DFT results

Formula & Case & Theory & Remark & Quadrupole coupling C_Q of ¹⁷O [MHz] \\
\hline
amorphous InGaZnO4 (cooled at 270 K/ps) & O atom (bonded to 2 In, 1 Ga and 1 Zn; 3.95 Å from the defect) at an O vacancy holding two H (charge 0; as two H on metals; the missing O was bonded to 3 Zn; nearest metals Zn at 1.6 Å, Zn at 2.1 Å, Zn at 2.3 Å, Zn at 3.1 Å and In at 3.7 Å) & HSE06 on r2SCAN geometries & such values missed their lab check; a learned potential made the glass & -3.19 \\